Formula; Symmetry; Method; Mean atomic volume [Å3/atom]
Na₃AgAu₂Se₃; C2/m; r2SCANh; 26.6
Be₆PN₃; Ia-3; r²SCAN; 8.7
LiPt2Cu2; R-3m; r²SCAN; 13.3
Li₄C₃; C2/m; r2SCAN+rVV10; 9.7
Pd₃SnO₈; P2/m; r²SCAN; 12.3
Li₂CuO₃; C2/m; r2SCAN+U+rVV10; 8.2
Y₃C₁₂P₂; P-3m1; rev-vdW-DF2; 12.6
Cd3Se2S; Cc; r2SCAN+rVV10; 27.2